Computed values

According to r²SCAN, Ag3AuSe2 [R32, No. 155] (remark: without LO-TO splitting) has a highest Γ-point phonon frequency of 202 1/cm.

According to PBEsol, Ag2AuZr [I-4m2, No. 119] (remark: without LO-TO splitting) has a highest Γ-point phonon frequency of 180 1/cm.